{"formula": "a-In–Ga–Zn–O with cation ratio In:Ga:Zn = 1:1:2", "case": "In atom (bonded to 6 O; 3.93 Å from the defect) at an O vacancy holding one H (charge +1; as H on metal; the missing O was bonded to 3 In and 1 Zn; nearest metals Zn at 1.9 Å, In at 2.2 Å, In at 2.3 Å, In at 2.7 Å and Zn at 3.6 Å)", "xc": "HSE06 on r²SCAN geometries", "remark": "such values missed their lab check, which had only other elements; a learned potential made the glass; includes a lasting rearrangement of the glass", "¹¹⁵In NQCC (C_Q) [MHz]": 201}
{"formula": "Heusler LuCu2In", "sg": "Fm-3m", "xc": "DFT-PBEsol", "remark": "not checked against measurements", "ρλ at constant λ [×10⁻¹⁶ Ω m²]": 13.2}
{"formula": "gaseous Ti(NMe2)2⁻", "case": "doublet, anion of: bis(dimethylamido)titanium", "xc": "ωB97X-D3(BJ)", "ZPE correction [eV]": 4.388}
{"formula": "pristine InP(110) after adsorption of 8.2 HCl/nm²", "case": "simulation cell with a 1.47 nm² cross-section parallel to the surface", "xc": "r²SCAN+rVV10", "remark": "a rebuilt layer, which a real surface needn't reach; from a provisional projection", "pre-modification mean ICOHP of the back bonds to In that survive, at surface P that becomes bonded to 1 added H [eV]": -4.66, "final-state average ICOHP of the unbroken back bonds to In of surface P atoms having 1 added H neighbours [eV]": -4.39}
{"formula": "CpH on the Co/Si-terminated CoSi2(110) surface", "xc": "optB88-vdW//rev-vdW-DF2", "remark": "the same calculation in rev-vdW-DF2 missed its lab check on binding energies", "ΔG of adsorption at 200 °C and a pressure of 10 Pa, harmonic adsorbate model [eV]": -0.08, "ΔG of adsorption at 300 °C and a pressure of 10 Pa, harmonic adsorbate model [eV]": 0.21, "ΔG of adsorption at 400 °C and a pressure of 10 Pa, harmonic adsorbate model [eV]": 0.50}
{"formula": "Langmuir–Hinshelwood step AlI(a) + H(a) → Al(a) + HI(a) on the (110) face of Mo", "xc": "r²SCAN+rVV10//rev-vdW-DF2", "remark": "this method puts whole depositions too far uphill", "reaction energy at infinite separation of the adsorbed species [eV]": 2.13}
{"formula": "SiO2 on polar-face GaN", "case": "Ga atom (bonded to 3 N at 1.97 to 2.12 Å and 1 Ga at 2.63 Å; 1.8 Å from the defect's centre; 6.2 Å into the GaN from the interface at the Ga face (0001) of GaN) at an N vacancy (charge -1; 5.9 Å into the GaN from the interface at the N face (000-1) of GaN) in a stack", "xc": "DFT-HSE06", "remark": "one small model of the interface", "IAO partial charge on Ga in the ground state [e]": 0.55}
{"formula": "cyclo[CH(SiI3)CHCHCHCH] adsorbed on Si-terminated tetragonal MoSi2(112)", "xc": "detailed balance with unit sticking on r²SCAN+rVV10//rev-vdW-DF2", "remark": "the same calculation in rev-vdW-DF2 missed its lab check on binding energies", "log₁₀ of the desorption rate coefficient in s⁻¹ at 200 °C": -3.3, "log₁₀ of the desorption rate coefficient in s⁻¹ at 300 °C": 0.8, "log₁₀ of the desorption rate coefficient in s⁻¹ at 400 °C": 3.6}
{"formula": "non-crystalline HfO2 with 6.7 surface OH groups per square nanometer", "case": "HfCl4 adsorbed on a full inhibitor layer of methanesulfonic acid (bound by MeSO3H + OH* → CH3SO3* + H2O; 4.2 per nm²), less one molecule per cell,, 1.19 nm² slab cell, gas phase at 10 Pa", "xc": "transition-state theory on optB88-vdW//r²SCAN+rVV10", "remark": "not checked against measurements; one patch of a glass that a learned potential made; the reference layer relaxed to a lower form; with estimated vibrations", "log10 of the fractional coverage of physisorbed or chemisorbed intact molecules in equilibrium with the gas at 250 °C, not counting reactions": -2.1}
{"formula": "reaction Ti(CH3NCH2)* → Ti* + CH3NCH2* on Si-terminated C49-TiSi2(021) (axes a < c < b)", "xc": "optB88-vdW//rev-vdW-DF2", "remark": "this method puts whole depositions too far uphill", "reaction energy at infinite separation of the adsorbed species [eV]": 0.44}
{"formula": "Ga2O3 (amorphous)", "case": "reaction Ga-O + H2O → Ga-OH + H-O of one molecule with one Ga-O bond, single typical site: bond length 1.84 Å, Ga under attack with 5 O neighbors, departing O with 3 Ga neighbors and angles to the bond of 99° and 129°", "xc": "transition-state theory on r²SCAN+rVV10", "remark": "not checked against measurements; a learned potential made the glass; other bonds change too; may be several orders of magnitude too high; the search is unsure in glasses with a metal; the attacked bond doesn't fully break; no tunnelling or back reaction", "common logarithm of the rate per bond in s⁻¹ at sorption equilibrium with 1 bar of gas at 25 °C": -16.6}
{"formula": "tetragonal P42/nmc Hf0.5Zr0.5O2 with Mg substituting 3.12% of the cation sites and charge-compensating vacancies on 1.56% of the O sites", "case": "cell and ions relaxed to zero stress, single Zr16Hf15MgO63 SQS cell", "xc": "DFT (LDA)", "remark": "the same calculation in r2SCAN+rVV10 missed its lab check; the cell is held, and may deform if free; functionals disagree widely", "tr(ε^S)/3 (static, relative)": 45.2, "minimum principal value of the static relative permittivity tensor at fixed strain": 20.2, "intermediate principal component of the static permittivity tensor (clamped)": 56.9, "highest principal component of the static clamped-strain permittivity": 58.6}
{"formula": "B1-TiN(111)/fcc-Ir(111) interface with Ti-terminated TiN", "case": "bottom layer named first, 13:16 surface-cell coincidence, residual strain ≤ 0.4%, close-packed rows at 14° to those of the preceding crystal", "xc": "DFT-PBEsol", "remark": "the same calculation in r2SCAN missed its lab check; an idealized interface", "work of adhesion W_ad of the TiN (lower)/Ir (upper) interface [J/m2]": 5.96}
{"formula": "wurtzite beryllium monoxide", "case": "titanium incorporated on the beryllium sublattice", "xc": "r²SCAN with HSE06 band edges", "remark": "a further charge may be stable; this method missed its lab check", "highest stable charge state [e]": 2, "minimum stable charge q_min [e]": -4}
{"formula": "one Br atom + free-standing SV graphene (one C vacancy)", "xc": "r²SCAN+rVV10", "remark": "r2SCAN+rVV10 missed the one such barrier measured", "energy of the membrane-crossing transition state relative to the separated atom and sheet [eV]": 3.06, "energy relative to ½ Br2 (at the transition state for passing through) [eV]": 4.22}
{"formula": "single gas-phase pair of neutral Ga and Ag atoms", "case": "lowest-lying electronic state obtained", "xc": "scalar-relativistic r²SCAN", "HOMO level at 2.2 Å separation [eV]": -4.49}